Computed values

Crystal & Symmetry & Functional & Remark & Polycrystalline transverse sound velocity [km/s] & Elastic-constant Debye temperature TD [K] \\
\hline
Ba₃Cu₆MgZn₂ & C2/m & PET-OMAD-S (machine-learned potential) & - & 1.633 & 193.5 \\
Fr2PdPtH4 & Amm2 & PET-MAD-S 1.6 (machine-learned potential) & - & 1.140 & 131.5 \\
Ba₂GeMg₄Si₃Sr₂ & I4mm & PET-OMat-S (machine-learned potential) & - & 2.753 & 299.6 \\
BrCl₅Rb₂Ti & I4mm & PET-OMAD-S (machine-learned potential) & - & 1.520 & 165.9 \\
BiLaNa₂S₃Te & Pm & PET-OMat-S (machine-learned potential) & - & 2.014 & 221.2 \\
FeCo2In4 & I4/mmm & DFT (PBEsol) & doubtful & 2.613 & 339.0 \\
Lu₃S₄ & C2/m & DFT (PBEsol) & - & 2.524 & 298.4 \\
Pd₅PtV₂ & I4/mmm & hybrid DFT (HSE06) & not the ground state & 2.618 & 354.5 \\
Sr3SeTe2 & Immm & DFT (PBEsol) & - & 2.214 & 225.9 \\
Ba₂CaF₆Sr₃ & C2/m & PET-MAD-S 1.6 (machine-learned potential) & - & 2.321 & 260.3 \\
HgO₄WZn & Cc & MACE-MPA-0+D3(BJ) (machine-learned potential) & - & 1.815 & 241.2 \\
MgO₈P₂Si & C2/m & DFT (PBEsol) & - & 4.880 & 742.0 \\
ScLu2TaO7 & Cmcm & DFT (PBEsol) & - & 3.259 & 469.9 \\
PdTa₃ & Cmmm & DFT (PBEsol) & - & 2.006 & 262.8 \\
Al₂CuRh & P4/mmm & HSE03 & - & 2.999 & 423.9 \\
Br₃ClCs₂InK & Pm & PET-OMAD-S (machine-learned potential) & - & 1.288 & 126.4 \\